Computed values

| crystal | system | theory | remark | log10 of the uptake rate on oxidised Co over that on SiO$_2$ at 150 °C |
|---|---|---|---|---|
| wurtzite CoO(0001) with 5.7 bridging OH per nm² (a model of cobalt's native oxide) versus amorphous SiO2 with 4.1 OH per nm² | initial uptake of tricarbonyl(trimethylenemethane)ruthenium after the inhibitor acetylacetone (enol) (100 Pa; a full layer wherever it stays), p$_{precursor}$ = 10 Pa | transition-state theory on HSE06-D3(BJ)//r2SCAN+rVV10 (no better than guessing on published processes) | r2SCAN+rVV10 missed its lab check on sticking probabilities; first steps on ideal surfaces, not a film's selectivity; one patch of a glass that a learned potential made; the reference surface relaxed to a lower form; the slab has a lower form; this approach missed its lab check on selectivity; uptake on oxidised Co is rough | -21.9 |